Computed values

1. ScRuCuZn (Pmmm): r2SCAN computed band gap Eg 0.00 eV